Calculated properties

When an O atom (bonded to 1 In and 2 Ga at 1.83 to 2.16 Å) (the higher in coupling of 2 such) in amorphous InGaZnO4 (cooled at 3 K/ps) (defect-free, quenched sample 1) is calculated with r2SCAN (remark: such values missed their lab check; a learned potential made the glass), the ¹⁷O QCC (C_Q) is 4.34 MHz and the ηQ is 0.12.